Calculated properties

Within HSE06+SOC, p-type transport in barium trimolybdate (BaMo3O10) (#14) (remark: The holes are so heavy that they may hop rather than move in bands, which the calculation assumes) is found to have an absolute Seebeck coefficient S(T = 900 K) at doping level N = 1e+18 cm⁻³ of 854 μV/K, an absolute Seebeck coefficient S(T = 900 K) at doping level N = 1e+19 cm⁻³ of 655 μV/K, an absolute Seebeck coefficient S(T = 900 K) at doping level N = 1e+20 cm⁻³ of 457 μV/K and an absolute Seebeck coefficient S(T = 900 K) at doping level N = 1e+21 cm⁻³ of 258 μV/K. Within HSE06+SOC, p-type transport in ordered Sc0.25Al0.75N (#8) is found to have an absolute Seebeck coefficient S(T = 900 K) at doping level N = 1e+18 cm⁻³ of 870 μV/K, an absolute Seebeck coefficient S(T = 900 K) at doping level N = 1e+19 cm⁻³ of 672 μV/K, an absolute Seebeck coefficient S(T = 900 K) at doping level N = 1e+20 cm⁻³ of 474 μV/K and an absolute Seebeck coefficient S(T = 900 K) at doping level N = 1e+21 cm⁻³ of 275 μV/K. Within HSE06+SOC, p-type transport in C6H4CdN4S2 (#11) is found to have an absolute Seebeck coefficient S(T = 900 K) at doping level N = 1e+18 cm⁻³ of 768 μV/K, an absolute Seebeck coefficient S(T = 900 K) at doping level N = 1e+19 cm⁻³ of 570 μV/K, an absolute Seebeck coefficient S(T = 900 K) at doping level N = 1e+20 cm⁻³ of 372 μV/K and an absolute Seebeck coefficient S(T = 900 K) at doping level N = 1e+21 cm⁻³ of 173 μV/K. P-type transport in Sr2GeS4 (#11) was studied in HSE06+SOC, where its absolute Seebeck coefficient S(T = 900 K) at doping level N = 1e+18 cm⁻³ equals 685 μV/K, its absolute Seebeck coefficient S(T = 900 K) at doping level N = 1e+19 cm⁻³ equals 487 μV/K, its absolute Seebeck coefficient S(T = 900 K) at doping level N = 1e+20 cm⁻³ equals 291 μV/K and its absolute Seebeck coefficient S(T = 900 K) at doping level N = 1e+21 cm⁻³ equals 114 μV/K. Electrons in BaAsSe2 (C2) was studied in HSE06+SOC, where its absolute Seebeck coefficient S(T = 900 K) at doping level N = 1e+18 cm⁻³ equals -614 μV/K, its absolute Seebeck coefficient S(T = 900 K) at doping level N = 1e+19 cm⁻³ equals -416 μV/K, its absolute Seebeck coefficient S(T = 900 K) at doping level N = 1e+20 cm⁻³ equals -227 μV/K and its absolute Seebeck coefficient S(T = 900 K) at doping level N = 1e+21 cm⁻³ equals -80 μV/K. Within r²SCAN+SOC, negative charge carriers (e⁻) in sodium terbium sulfide NaTbS2 (#166) is found to have an absolute Seebeck coefficient S(T = 900 K) at doping level N = 1e+18 cm⁻³ of -680 μV/K, an absolute Seebeck coefficient S(T = 900 K) at doping level N = 1e+19 cm⁻³ of -482 μV/K, an absolute Seebeck coefficient S(T = 900 K) at doping level N = 1e+20 cm⁻³ of -287 μV/K and an absolute Seebeck coefficient S(T = 900 K) at doping level N = 1e+21 cm⁻³ of -119 μV/K. Negative charge carriers (e⁻) in copper(I) phosphate (Cu3PO4) (#164) was studied in r²SCAN+SOC (remark: The undoped crystal's own electrons and holes change the coefficient by 10 μV/K or more up to 10¹⁸ per cm³ at 600 K and up to 10¹⁹ at 900 K, and the second set's often at heavier doping and lower temperature too. Those values hang on the gap, and on giving electrons and holes the same relaxation time. r2SCAN usually makes a gap too narrow. HSE06 gives these bands a gap of 1.96 eV), where its absolute Seebeck coefficient S(T = 900 K) at doping level N = 1e+18 cm⁻³ equals -354 μV/K, its absolute Seebeck coefficient S(T = 900 K) at doping level N = 1e+19 cm⁻³ equals -381 μV/K, its absolute Seebeck coefficient S(T = 900 K) at doping level N = 1e+20 cm⁻³ equals -272 μV/K and its absolute Seebeck coefficient S(T = 900 K) at doping level N = 1e+21 cm⁻³ equals -91 μV/K. Negative charge carriers (e⁻) in calcium zirconium oxide Ca3Zr2O7 (#63) was studied in HSE06+SOC, where its absolute Seebeck coefficient S(T = 900 K) at doping level N = 1e+18 cm⁻³ equals -626 μV/K, its absolute Seebeck coefficient S(T = 900 K) at doping level N = 1e+19 cm⁻³ equals -428 μV/K, its absolute Seebeck coefficient S(T = 900 K) at doping level N = 1e+20 cm⁻³ equals -236 μV/K and its absolute Seebeck coefficient S(T = 900 K) at doping level N = 1e+21 cm⁻³ equals -81 μV/K. Negative charge carriers (e⁻) in γ-yttrium disilicate (#14) was studied in r²SCAN+SOC, where its absolute Seebeck coefficient S(T = 900 K) at doping level N = 1e+18 cm⁻³ equals -566 μV/K, its absolute Seebeck coefficient S(T = 900 K) at doping level N = 1e+19 cm⁻³ equals -370 μV/K, its absolute Seebeck coefficient S(T = 900 K) at doping level N = 1e+20 cm⁻³ equals -186 μV/K and its absolute Seebeck coefficient S(T = 900 K) at doping level N = 1e+21 cm⁻³ equals -76 μV/K. P-type transport in zinc thiogallate (ZnGa2S4) (#111) was studied in r²SCAN+SOC, where its absolute Seebeck coefficient S(T = 900 K) at doping level N = 1e+18 cm⁻³ equals 802 μV/K, its absolute Seebeck coefficient S(T = 900 K) at doping level N = 1e+19 cm⁻³ equals 604 μV/K, its absolute Seebeck coefficient S(T = 900 K) at doping level N = 1e+20 cm⁻³ equals 406 μV/K and its absolute Seebeck coefficient S(T = 900 K) at doping level N = 1e+21 cm⁻³ equals 216 μV/K. Negative charge carriers (e⁻) in lanthanum cobalt aluminum oxide La2CoAlO6 (#148) was studied in HSE06+SOC, where its absolute Seebeck coefficient S(T = 900 K) at doping level N = 1e+18 cm⁻³ equals -752 μV/K, its absolute Seebeck coefficient S(T = 900 K) at doping level N = 1e+19 cm⁻³ equals -553 μV/K, its absolute Seebeck coefficient S(T = 900 K) at doping level N = 1e+20 cm⁻³ equals -356 μV/K and its absolute Seebeck coefficient S(T = 900 K) at doping level N = 1e+21 cm⁻³ equals -168 μV/K. Within HSE06+SOC, p-type transport in bismuth aluminum bromide BiAlBr6 (#2) is found to have an absolute Seebeck coefficient S(T = 900 K) at doping level N = 1e+18 cm⁻³ of 787 μV/K, an absolute Seebeck coefficient S(T = 900 K) at doping level N = 1e+19 cm⁻³ of 588 μV/K, an absolute Seebeck coefficient S(T = 900 K) at doping level N = 1e+20 cm⁻³ of 390 μV/K and an absolute Seebeck coefficient S(T = 900 K) at doping level N = 1e+21 cm⁻³ of 193 μV/K. Within HSE06+SOC, electrons in Bi2MgHfO6 (R3) is found to have an absolute Seebeck coefficient S(T = 900 K) at doping level N = 1e+18 cm⁻³ of -692 μV/K, an absolute Seebeck coefficient S(T = 900 K) at doping level N = 1e+19 cm⁻³ of -494 μV/K, an absolute Seebeck coefficient S(T = 900 K) at doping level N = 1e+20 cm⁻³ of -298 μV/K and an absolute Seebeck coefficient S(T = 900 K) at doping level N = 1e+21 cm⁻³ of -120 μV/K. Within r²SCAN+SOC, p-type transport in rubidium gold bromide RbAuBr3 (#12) (remark: The undoped crystal's own electrons and holes change the coefficient by 10 μV/K or more up to 10¹⁹ per cm³ at 600 K and up to 10²⁰ at 900 K, and the second set's often at heavier doping and lower temperature too. Those values, of which some even have their sign reversed, hang on the gap, and on giving electrons and holes the same relaxation time. r2SCAN usually makes a gap too narrow. HSE06 gives these bands a gap of 0.76 eV) is found to have an absolute Seebeck coefficient S(T = 900 K) at doping level N = 1e+18 cm⁻³ of -62 μV/K, an absolute Seebeck coefficient S(T = 900 K) at doping level N = 1e+19 cm⁻³ of 76 μV/K, an absolute Seebeck coefficient S(T = 900 K) at doping level N = 1e+20 cm⁻³ of 250 μV/K and an absolute Seebeck coefficient S(T = 900 K) at doping level N = 1e+21 cm⁻³ of 86 μV/K. Within r²SCAN+SOC, negative charge carriers (e⁻) in barium indium fluoride BaIn2F8 (#12) is found to have an absolute Seebeck coefficient S(T = 900 K) at doping level N = 1e+18 cm⁻³ of -545 μV/K, an absolute Seebeck coefficient S(T = 900 K) at doping level N = 1e+19 cm⁻³ of -348 μV/K and an absolute Seebeck coefficient S(T = 900 K) at doping level N = 1e+20 cm⁻³ of -165 μV/K. Within HSE06+SOC, negative charge carriers (e⁻) in hexagonal Pd2Ge (#189) is found to have an absolute Seebeck coefficient S(T = 900 K) at doping level N = 1e+18 cm⁻³ of 8 μV/K, an absolute Seebeck coefficient S(T = 900 K) at doping level N = 1e+19 cm⁻³ of 8 μV/K, an absolute Seebeck coefficient S(T = 900 K) at doping level N = 1e+20 cm⁻³ of 8 μV/K and an absolute Seebeck coefficient S(T = 900 K) at doping level N = 1e+21 cm⁻³ of 7 μV/K. Holes in Cu2B2Se3S (C2) was studied in HSE06+SOC, where its absolute Seebeck coefficient S(T = 900 K) at doping level N = 1e+18 cm⁻³ equals 622 μV/K, its absolute Seebeck coefficient S(T = 900 K) at doping level N = 1e+19 cm⁻³ equals 426 μV/K, its absolute Seebeck coefficient S(T = 900 K) at doping level N = 1e+20 cm⁻³ equals 246 μV/K and its absolute Seebeck coefficient S(T = 900 K) at doping level N = 1e+21 cm⁻³ equals 130 μV/K. Within HSE06+SOC, negative charge carriers (e⁻) in Pd2OF2 (#141) is found to have an absolute Seebeck coefficient S(T = 900 K) at doping level N = 1e+18 cm⁻³ of -795 μV/K, an absolute Seebeck coefficient S(T = 900 K) at doping level N = 1e+19 cm⁻³ of -597 μV/K, an absolute Seebeck coefficient S(T = 900 K) at doping level N = 1e+20 cm⁻³ of -398 μV/K and an absolute Seebeck coefficient S(T = 900 K) at doping level N = 1e+21 cm⁻³ of -196 μV/K. Within HSE06+SOC, negative charge carriers (e⁻) in thallium lutetium telluride TlLuTe2 (#166) is found to have an absolute Seebeck coefficient S(T = 900 K) at doping level N = 1e+18 cm⁻³ of -368 μV/K, an absolute Seebeck coefficient S(T = 900 K) at doping level N = 1e+19 cm⁻³ of -514 μV/K, an absolute Seebeck coefficient S(T = 900 K) at doping level N = 1e+20 cm⁻³ of -324 μV/K and an absolute Seebeck coefficient S(T = 900 K) at doping level N = 1e+21 cm⁻³ of -142 μV/K. Within HSE06+SOC, negative charge carriers (e⁻) in gold rhodium sulfide AuRhS2 (#166) is found to have an absolute Seebeck coefficient S(T = 900 K) at doping level N = 1e+18 cm⁻³ of -682 μV/K, an absolute Seebeck coefficient S(T = 900 K) at doping level N = 1e+19 cm⁻³ of -485 μV/K, an absolute Seebeck coefficient S(T = 900 K) at doping level N = 1e+20 cm⁻³ of -290 μV/K and an absolute Seebeck coefficient S(T = 900 K) at doping level N = 1e+21 cm⁻³ of -127 μV/K. Negative charge carriers (e⁻) in nevskite (bismuth monoselenide) was studied in r²SCAN+SOC (remark: The undoped crystal's own electrons and holes change the coefficient by 10 μV/K or more up to 10²⁰ per cm³ at 300 K, up to 10²⁰ at 600 K and up to 10²⁰ at 900 K, and the second set's often at heavier doping and lower temperature too. Those values hang on the overlap, and on giving electrons and holes the same relaxation time. r2SCAN can close a real gap. HSE06 gives these bands no gap), where its absolute Seebeck coefficient S(T = 900 K) at doping level N = 1e+18 cm⁻³ equals -54 μV/K, its absolute Seebeck coefficient S(T = 900 K) at doping level N = 1e+19 cm⁻³ equals -56 μV/K, its absolute Seebeck coefficient S(T = 900 K) at doping level N = 1e+20 cm⁻³ equals -73 μV/K and its absolute Seebeck coefficient S(T = 900 K) at doping level N = 1e+21 cm⁻³ equals -62 μV/K. Within HSE06+SOC, p-type transport in strontium gold tin selenide SrAu2SnSe4 (#23) is found to have an absolute Seebeck coefficient S(T = 900 K) at doping level N = 1e+18 cm⁻³ of 569 μV/K, an absolute Seebeck coefficient S(T = 900 K) at doping level N = 1e+19 cm⁻³ of 372 μV/K, an absolute Seebeck coefficient S(T = 900 K) at doping level N = 1e+20 cm⁻³ of 182 μV/K and an absolute Seebeck coefficient S(T = 900 K) at doping level N = 1e+21 cm⁻³ of 46 μV/K. Within r²SCAN+SOC, p-type transport in intermetallic LaMg3Bi3 (#148) (remark: The undoped crystal's own electrons and holes change the coefficient by 10 μV/K or more up to 10¹⁸ per cm³ at 600 K and up to 10¹⁹ at 900 K, and the second set's often at heavier doping and lower temperature too. Those values hang on the gap, and on giving electrons and holes the same relaxation time. r2SCAN usually makes a gap too narrow. HSE06 gives these bands a gap of 0.48 eV) is found to have an absolute Seebeck coefficient S(T = 900 K) at doping level N = 1e+18 cm⁻³ of 116 μV/K, an absolute Seebeck coefficient S(T = 900 K) at doping level N = 1e+19 cm⁻³ of 246 μV/K, an absolute Seebeck coefficient S(T = 900 K) at doping level N = 1e+20 cm⁻³ of 190 μV/K and an absolute Seebeck coefficient S(T = 900 K) at doping level N = 1e+21 cm⁻³ of 60 μV/K. Holes in MgHg2Se2S (Cmc21) was studied in r²SCAN+SOC (remark: The undoped crystal's own electrons and holes change the coefficient by 10 μV/K or more up to 10¹⁸ per cm³ at 900 K, and the second set's often at heavier doping and lower temperature too. Those values hang on the gap, and on giving electrons and holes the same relaxation time. r2SCAN usually makes a gap too narrow. HSE06 gives these bands a gap of 1.21 eV), where its absolute Seebeck coefficient S(T = 900 K) at doping level N = 1e+18 cm⁻³ equals 201 μV/K, its absolute Seebeck coefficient S(T = 900 K) at doping level N = 1e+19 cm⁻³ equals 496 μV/K, its absolute Seebeck coefficient S(T = 900 K) at doping level N = 1e+20 cm⁻³ equals 312 μV/K and its absolute Seebeck coefficient S(T = 900 K) at doping level N = 1e+21 cm⁻³ equals 148 μV/K. Within HSE06+SOC, holes in HgZnS2 (I-42d) is found to have an absolute Seebeck coefficient S(T = 900 K) at doping level N = 1e+18 cm⁻³ of 721 μV/K, an absolute Seebeck coefficient S(T = 900 K) at doping level N = 1e+19 cm⁻³ of 523 μV/K, an absolute Seebeck coefficient S(T = 900 K) at doping level N = 1e+20 cm⁻³ of 327 μV/K and an absolute Seebeck coefficient S(T = 900 K) at doping level N = 1e+21 cm⁻³ of 150 μV/K. P-type transport in silicon monotelluride (SiTe) (#36) was studied in r²SCAN+SOC (remark: The undoped crystal's own electrons and holes change the coefficient by 10 μV/K or more up to 10¹⁸ per cm³ at 600 K and up to 10¹⁹ at 900 K, and the second set's often at heavier doping and lower temperature too. Those values, of which some even have their sign reversed, hang on the gap, and on giving electrons and holes the same relaxation time. r2SCAN usually makes a gap too narrow. HSE06 gives these bands a gap of 0.91 eV), where its absolute Seebeck coefficient S(T = 900 K) at doping level N = 1e+18 cm⁻³ equals -98 μV/K, its absolute Seebeck coefficient S(T = 900 K) at doping level N = 1e+19 cm⁻³ equals 325 μV/K, its absolute Seebeck coefficient S(T = 900 K) at doping level N = 1e+20 cm⁻³ equals 335 μV/K and its absolute Seebeck coefficient S(T = 900 K) at doping level N = 1e+21 cm⁻³ equals 151 μV/K. Within HSE06+SOC, negative charge carriers (e⁻) in ordered Cd0.5Zn0.5Te (#156) is found to have an absolute Seebeck coefficient S(T = 900 K) at doping level N = 1e+18 cm⁻³ of -368 μV/K, an absolute Seebeck coefficient S(T = 900 K) at doping level N = 1e+19 cm⁻³ of -185 μV/K and an absolute Seebeck coefficient S(T = 900 K) at doping level N = 1e+20 cm⁻³ of -72 μV/K. Negative charge carriers (e⁻) in barium zinc chloride BaZnCl4 (#60) was studied in HSE06+SOC, where its absolute Seebeck coefficient S(T = 900 K) at doping level N = 1e+18 cm⁻³ equals -552 μV/K, its absolute Seebeck coefficient S(T = 900 K) at doping level N = 1e+19 cm⁻³ equals -356 μV/K, its absolute Seebeck coefficient S(T = 900 K) at doping level N = 1e+20 cm⁻³ equals -179 μV/K and its absolute Seebeck coefficient S(T = 900 K) at doping level N = 1e+21 cm⁻³ equals -77 μV/K. Within r²SCAN+SOC, p-type transport in lanthanum germanide La4Ge3 (#220) (remark: The undoped crystal's own electrons and holes change the coefficient by 10 μV/K or more up to 10¹⁹ per cm³ at 300 K, up to 10²⁰ at 600 K and up to 10²⁰ at 900 K, and the second set's often at heavier doping and lower temperature too. Those values, of which some even have their sign reversed, hang on the overlap, and on giving electrons and holes the same relaxation time. r2SCAN can close a real gap. HSE06 gives these bands no gap) is found to have an absolute Seebeck coefficient S(T = 900 K) at doping level N = 1e+18 cm⁻³ of 41 μV/K, an absolute Seebeck coefficient S(T = 900 K) at doping level N = 1e+19 cm⁻³ of 45 μV/K, an absolute Seebeck coefficient S(T = 900 K) at doping level N = 1e+20 cm⁻³ of 75 μV/K and an absolute Seebeck coefficient S(T = 900 K) at doping level N = 1e+21 cm⁻³ of 80 μV/K. P-type transport in mercury vanadium oxide HgVO3 (#2) was studied in r²SCAN+SOC, where its absolute Seebeck coefficient S(T = 900 K) at doping level N = 1e+18 cm⁻³ equals 708 μV/K, its absolute Seebeck coefficient S(T = 900 K) at doping level N = 1e+19 cm⁻³ equals 509 μV/K, its absolute Seebeck coefficient S(T = 900 K) at doping level N = 1e+20 cm⁻³ equals 312 μV/K and its absolute Seebeck coefficient S(T = 900 K) at doping level N = 1e+21 cm⁻³ equals 127 μV/K. Within HSE06+SOC, negative charge carriers (e⁻) in cubic spinel cadmium indate is found to have an absolute Seebeck coefficient S(T = 900 K) at doping level N = 1e+18 cm⁻³ of -447 μV/K, an absolute Seebeck coefficient S(T = 900 K) at doping level N = 1e+19 cm⁻³ of -254 μV/K and an absolute Seebeck coefficient S(T = 900 K) at doping level N = 1e+20 cm⁻³ of -95 μV/K. Within r²SCAN+SOC, electrons in AgBiSnS3 (P21/m) (remark: The undoped crystal's own electrons and holes change the coefficient by 10 μV/K or more up to 10¹⁸ per cm³ at 900 K, and the second set's often at heavier doping and lower temperature too. Those values hang on the gap, and on giving electrons and holes the same relaxation time. r2SCAN usually makes a gap too narrow. HSE06 gives these bands a gap of 1.23 eV) is found to have an absolute Seebeck coefficient S(T = 900 K) at doping level N = 1e+18 cm⁻³ of -423 μV/K, an absolute Seebeck coefficient S(T = 900 K) at doping level N = 1e+19 cm⁻³ of -503 μV/K, an absolute Seebeck coefficient S(T = 900 K) at doping level N = 1e+20 cm⁻³ of -314 μV/K and an absolute Seebeck coefficient S(T = 900 K) at doping level N = 1e+21 cm⁻³ of -132 μV/K.